When one Mn atom on defect-free freestanding single-layer GaSe (at the saddle point for penetration through the sheet) is calculated with r2SCAN+rVV10, the deformation energy of the sheet is 1.33 eV. We ran one-shot HSE06 on r2SCAN+rVV10 orbitals and geometries on an unsupported 6-cation-layer (001) slab cleaved from ferroelectric o-HfO2 (Pca21) (bulk P ∥ c, 1×2 cell, 2 × [OH⁻(ads) on the +P face, H⁺(ads) on the −P face] + 1 Be_Hf + 1 V_O per 52 Å² cell, central layers doped) (remark: not checked against measurements; the doped film is only metastable) and found that its solution energy (taking up wurtzite BeO and giving off monoclinic HfO2) is 1.834 eV per Be.